Calculated properties

Mo2AsS2 (P2_1/m, no. 11) was studied in DFT (PBEsol), where its mean density of states in a window of roughly ±0.2 eV centred on EF equals 0.353 states/eV per atom, its Hill shear modulus equals 66.25 GPa, its E_VRH equals 167.1 GPa, its ν_VRH equals 0.261, its aggregate compressional wave velocity VP equals 5.560 km/s and its transverse sound velocity vt of the polycrystalline aggregate equals 3.160 km/s.
Within r2SCAN meta-GGA, Cs4CrS4 (I-42m, no. 121) is found to have a volume of 37.0 Å³ per atom.